Calculated properties

beta-LiSn, (001) facet, 4.3-Å-thick slab
functional: r2SCAN
mean nearest-neighbour (NN) spacing: 2.970 Å
distance between the top and bottom atomic planes of the slab: 2.302 Å
minimum nearest-neighbour distance: 2.897 Å